Calculated properties

Within PBEsol ΔSCF on r2SCAN+rVV10 geometries, a surface O atom (bonded to 3 Hf, and to W of the adsorbate; 1.2 Å below the adsorbate-free surface's top heavy atom) beside reacted W(NtBu)2(NMe2)2 (turned into C12H31N4OW (with OH from the slab, on Hf and O)) on hydroxylated monoclinic HfO2(-111) surface (2.3 terminal OH/nm², 2.3 bridging OH/nm²) (coverage 0.57 per nm²) (remark: its lab check passed, but had no case like this; other products may be lower) is found to have a core-level O 1s binding energy (from the vacuum level of the adsorbate-free surface, calibrated to one measured line) of 535.30 eV and a core-level O 1s binding-energy shift (relative to the substrate's own line) of -0.05 eV. Within HSE06 ΔSCF on r2SCAN+rVV10 geometries, a surface O atom (bonded to 2 Zr, and to Ta of the adsorbate; 0.6 Å below the adsorbate-free surface's top heavy atom; one of 2 alike) beside the adsorbed product of the step O-H* + Ta(NtBu)(NEt2)3 → O-Ta(NtBu)(NEt2)2* + HNEt2 on hydroxylated monoclinic ZrO2(001), with 7.5 bridging OH per nm² (coverage 0.93 per nm²) (remark: its lab check passed, but had no case like this; the product may have lower forms) is found to have a core-level O 1s binding energy (from the vacuum level of the adsorbate-free surface, calibrated to one measured line) of 534.68 eV and a core-level O 1s binding-energy shift (relative to the substrate's own line) of -0.37 eV. Within HSE06 ΔSCF on r2SCAN+rVV10 geometries, a surface O atom (bonded to H and Si, and to Co of the adsorbate; level with the adsorbate-free surface's top heavy atom) beside the adsorbed product of the step O-Co(C5H5)* + H2O2 → O-Co(OOH)* + CpH (earlier: CoCp2 binds at O-H and loses Cp as CpH) on (101) face of alpha-cristobalite SiO2 carrying 4.9 hydroxyls per square nanometre as single silanols (coverage 0.61 per nm²) (remark: its lab check passed, but had no case like this; the product may have lower forms) is found to have a core-level O 1s binding energy (from the vacuum level of the adsorbate-free surface, calibrated to one measured line) of 539.44 eV and a core-level O 1s binding-energy shift (relative to the substrate's own line) of 1.49 eV.